DFT results

SiSn (P3m1, trigonal) by HSE06 hybrid DFT -> enthalpy of formation 0.15 eV per atom
CsBaIrH6 (F-43m, cubic) by DFT (PBEsol) -> enthalpy of formation -0.53 eV per atom
Ge3SiO8 (Immm, orthorhombic) by r2SCAN+rVV10 -> enthalpy of formation -2.15 eV per atom
CaNiSi2 (P6_3/mmc, hexagonal) by SOGGA -> enthalpy of formation -0.66 eV per atom
LiMg2AlSe4 (I-4, tetragonal) by DFT (PBEsol) -> enthalpy of formation -1.13 eV per atom
B5AlAs2Sb4 (P3m1, trigonal) by DFT (PBEsol) -> enthalpy of formation 0.32 eV per atom
YCu2Si (P63/mmc) by PET-MAD-S 1.6 (machine-learned potential) -> enthalpy of formation -0.49 eV per atom
SrAl2SnO6 (R-3) by r2SCAN meta-GGA -> enthalpy of formation -2.83 eV per atom
Ga3BN3As (P3m1, trigonal) by RPA@r2SCAN -> enthalpy of formation -0.47 eV per atom
RbNa4CuO2Se (P4/mmm, tetragonal) by r2SCAN+D3(BJ) -> enthalpy of formation -1.22 eV per atom
NbCoCuAl (F-43m, cubic) by HSE06 hybrid DFT (remark: doubtful: it includes the strain energy of another functional's geometry) -> enthalpy of formation -0.16 eV per atom
MoRh2Zn (P4/mmm, tetragonal) by r2SCAN+SOC -> enthalpy of formation -0.34 eV per atom
MoNbCN (P2_1/m, monoclinic) by optB88-vdW (remark: doubtful: it includes the strain energy of another functional's geometry) -> enthalpy of formation -0.67 eV per atom
YAuCu (I4mm, tetragonal) by DFT (PBEsol) -> enthalpy of formation -0.52 eV per atom
NiCoGa2 (P4/mmm, tetragonal) by HSE06 hybrid DFT -> enthalpy of formation -0.25 eV per atom
WHf3S8 (P-6m2) by DFT-LDA (remark: doubtful: it includes the strain energy of another functional's geometry) -> enthalpy of formation -1.32 eV per atom